Simulation summary

[r2SCAN] interstitial Cu at the Σ19 (331)[1-10] symmetric tilt grain boundary in diamond-cubic Si, most stable site, charge 0, one solute atom per 0.97 nm²: distance from the Cu solute to the nearest Si atom = 2.44 Å, Bader charge of the Cu solute = 0.09 e, Voronoi volume of the Cu solute = 19.8 Å³
[r2SCAN] substitutional Cu on Mo sites at the MoSi2(110)/TiN(111) interface (tetragonal MoSi2, Ti-terminated TiN), lowest-energy site, one solute atom per 0.71 nm², 4:9 surface unit cell match, twist angle 0.1°, TiN strain 0.9% and 0.6% (remark: an idealized interface, with no sites tried inside the TiN): distance from the Cu solute to the nearest Si atom = 2.32 Å, distance from the Cu solute to the nearest Ti atom = 2.62 Å, distance from the Cu solute to the nearest Mo atom = 2.93 Å, Bader charge of the Cu solute = -0.47 e, Hirshfeld-projected local moment on the Cu impurity atom = 0.00 μ_B, Voronoi volume of the Cu solute = 13.4 Å³
[r2SCAN] Cu-for-W substitution at the (103)[010] symmetric tilt grain boundary in WSi2 with the C11b structure, lowest-energy site, one solute atom per 1.00 nm²: distance from the Cu solute to the nearest Si atom = 2.42 Å, distance from the Cu solute to the nearest W atom = 2.96 Å, Bader charge of the Cu solute = -0.04 e, Voronoi volume of the Cu solute = 13.5 Å³
[r2SCAN] Cu substituting for Mo at the (112)[1-10] symmetric tilt grain boundary in C11b MoSi2, most stable site, one solute atom per 0.82 nm²: distance from the Cu solute to the nearest Si atom = 2.45 Å, distance from the Cu solute to the nearest Mo atom = 2.97 Å, Bader charge of the Cu solute = -0.09 e, Voronoi volume of the Cu solute = 14.1 Å³